isolated slab with 8 metal-atom layers built from bulk P42/nmc Hf0.5Zr0.5O2 in the (100) orientation, indexed on a 3.6 × 3.6 × 5.2 Å cell, Hf and Zr in alternate planes, with 1 H2O taken up on each face per 37 Å² cell / PBEsol on r2SCAN+rVV10 geometries (remark: not checked against measurements; it may have no barrier to the lower form; sensitive to the arrangement of H; only metastable) / magnitude of the vacuum potential step across the slab 0.98 eV
a free-standing (011) film of 8 cation layers cut from monoclinic (P21/c) HfO2, with 1 HF taken up on each face per 37 Å² cell / LDA on r2SCAN+rVV10 geometries (remark: not checked against measurements; sensitive to the arrangement of H) / magnitude of the vacuum potential step across the slab 0.00 eV
freestanding (111)-oriented monoclinic ZrO2 (P21/c) thin film with a thickness of 5 cation layers, with 3 NH3 taken up on each face per 49 Å² cell / r2SCAN+rVV10 (remark: not checked against measurements; sensitive to the arrangement of H) / magnitude of the vacuum potential step across the slab 0.00 eV / ionisation potential shift relative to the clean slab (measured from the bulk valence band maximum, averaged over the two faces) -2.68 eV